First-principles data

Ru (space group P63/mmc), Mn-C pair (Mn on Ru's site and interstitial C), 96-site supercell, 1.97 Å apart, sharing 4 host neighbours, C beside 5 Ru / r²SCAN / relaxation volume change ΔV_rel on pairing -0.9 Å^3 / greatest distance moved by a host atom 0.11 Å / net Bader charge of manganese 0.76 e / nearest Mn–Ru separation 2.55 Å / displacement of Mn from the ideal lattice site 0.13 Å / net Bader charge of carbon -0.92 e
molybdenum (Mo) (space group Im3̄m, No. 229), Ru-S pair (Ru on Mo's site and S on Mo's site), 108-site supercell, 4.65 Å apart, on lattice sites 4.46 Å apart, sharing 1 host neighbour / r²SCAN / relaxation volume change ΔV_rel on pairing -0.1 Å^3 / greatest distance moved by a host atom 0.05 Å / net Bader charge of ruthenium -0.82 e / nearest Ru–Mo separation 2.74 Å / displacement of Ru from the ideal lattice site 0.00 Å / net Bader charge of sulfur -1.03 e